{"formula": "FeNi2O6Os", "sg": "R3", "xc": "r²SCAN+U", "theoretical electronic band gap [eV]": 1.15}
{"formula": "GaNi2", "sg": "P63/mmc", "xc": "PBE", "formation energy [eV/atom]": -0.32}
{"formula": "M-niobium(V) oxide", "xc": "HSE06", "theoretical smallest valence-to-conduction band separation at the same k-point [eV]": 3.26, "lab value": "Nb2O5 (orthorhombic, Pbam): band gap 3.5 eV"}
{"formula": "Ba3Cl2O5Tb2", "sg": "I4/mmm", "xc": "r²SCAN+rVV10", "modulus of elasticity in shear [GPa]": 34, "Young modulus [GPa]": 89}